Simulation summary

formula & case & method & remark & result \\
\hline
amorphous InGaZnO4 & O atom (bonded to 1 Ga and 3 Zn; 3.23 Å from the defect) at an O vacancy holding one H (charge +1; as H on metal; the missing O was bonded to 2 In, 1 Ga and 1 Zn; nearest metals In at 2.0 Å, Zn at 2.1 Å, Ga at 2.2 Å, In at 2.8 Å and Zn at 3.2 Å) & LAK on r2SCAN geometries & such values missed their lab check; a learned potential made the glass & quadrupole coupling C_Q of ¹⁷O 4.30 MHz \\
neutral F atom interacting with a neutral Xe atom in vacuum & lowest electronic state found, head-on collision, vs. center-of-mass energy & scalar-relativistic CCSD(T) & not checked against measurements & distance of closest approach (at 1 eV) 1.833 Å; distance of closest approach (at 3 eV) 1.655 Å; distance of closest approach (at 10 eV) 1.421 Å; distance of closest approach (at 30 eV) 1.198 Å; distance of closest approach (at 100 eV) 0.956 Å; distance of closest approach (at 300 eV) 0.725 Å \\